Formula, Symmetry, lab value, Method, Remark, Formation energy [eV atom⁻¹]
PbGeMoO6, No. 149, -, PBE, -, -1.6
CuSb2GaSe5, P3m1, -, PBE+D3(BJ), -, -0.3
WV3O8, No. 65, -, r2SCAN, doubtful: it includes the strain energy of another functional's geometry, -2.6
Mg2TiSiO6, No. 146, -, r²SCAN+rVV10, -, -3.2
Ge2Sn2STe3, No. 47, -, PBEsol, -, -0.2
AuGaS2, No. 129, -, MACE-MPA-0 (machine-learned potential), doubtful: it includes the strain energy of another functional's geometry, -0.1
BiGa2N3, Imm2, -, PBEsol, -, 0.0
RbLiBi2O6, No. 155, -, PBEsol, -, -1.1
alpha-NaS, -, formation enthalpy -412.1 kJ/mol for Na2S2, WC, -, -0.9
Ba2RuNbO6, No. 47, -, SevenNet-0 (machine-learned potential), -, -2.4
CsPbClBr2, No. 123, -, PBE, -, -1.5
rutile TaO2, P42/mnm, -, WC, doubtful: it includes the strain energy of another functional's geometry, -2.6
Cs2RbTaO8, No. 121, -, r2SCAN, -, -1.6
In2GaAlSb4, No. 115, -, PBE+D3(BJ), -, -0.1
Ta2MoN3, No. 143, -, PBEsol, -, -1.1
K2NaFeF6, Fm-3m, -, PBE+U, -, -3.0
ordered Ir2Si0.5Ge0.5, No. 187, -, PBE, doubtful: it includes the strain energy of another functional's geometry, -0.1
CsKAgSbCl6, No. 216, -, PBE, -, -1.3
SnSSe, P3m1, -, PBE+D3(BJ), -, -0.4
Ga2AlBAs4, No. 8, -, r2SCAN, -, -0.3
Mg5ZnSe6, No. 146, -, LDA, -, -1.1
MoCr2Pb6, C222, -, PBEsol, not the ground state; doubtful: it includes the strain energy of another functional's geometry, 0.6
Cd4MnSe5, No. 160, -, PBEsol, -, -0.5
MnCo3PtNi3, No. 115, -, TPSS, doubtful: it includes the strain energy of another functional's geometry, 0.0
BaCd2Sb2, P-3m1, -, PET-OMAD-S (machine-learned potential), -, -0.5
Ba3Hf2Te7, No. 139, -, r²SCAN+D3(BJ)-ATM, -, -1.4
Hf2ZrC3, Cmmm, -, SevenNet-l3i5 (machine-learned potential), -, -1.0
Cu4SnN4, No. 215, -, PBE+D3(BJ), doubtful: it includes the strain energy of another functional's geometry, 0.8
In2AlP2As, No. 44, -, PBE, -, -0.4
CsLaTe2, No. 166, -, MACE-MPA-0+D3(BJ) (machine-learned potential), -, -1.5
TiS, No. 166, "TiS (P63/mmc): formation enthalpy -65 kcal/mol, or -1.41 eV/atom (298 K)", PBEsol, -, -1.5
Cd4SSeTe2, Cm, -, PBEsol, -, -0.5